{"compound": "Ta2CaSr3O9", "space_group": "P21/c, monoclinic", "system": "ion: Mn2+", "method": "r²SCAN+U, scaled to measurement", "r²SCAN+U emission energy Eem of Mn²⁺ [eV]": 1.83}
{"compound": "HgMg3O2F4", "space_group": "Cmcm, orthorhombic", "method": "r²SCAN+U, scaled to measurement", "r²SCAN+U emission energy Eem of Mn²⁺ [eV]": 1.71}